crystal  symmetry  functional  shear modulus [GPa]  Young modulus [GPa]
NiPd₂CuAu₄  P4/mmm  GGA-PBEsol  41  115
CdFe₂S₄  P3̄m1  r²SCAN+rVV10  16  43
RbPO₃  P2₁2₁2₁  r²SCAN  16  40
CaPbSb₂O₈  P1̄  r²SCAN  79  204
TiV₅ZnGa  Cmmm  r²SCAN  74  187
Ti4Co6Rh2In3Ge  R-3m  r²SCAN  68  178
TaO₂  Immm  r²SCAN+rVV10  108  268
Ti2P  Pnnm  r²SCAN  97  242
Ta₅SiC₄  P6₃/mmc  GGA-PBEsol  162.4  411
CrPt  P4/mmm  GGA-PBEsol  118  306
brannerite-type MnV2O6  C2/m  r²SCAN+U  46  115
Fe₄CoB₂P  I4/mcm  r²SCAN  99  253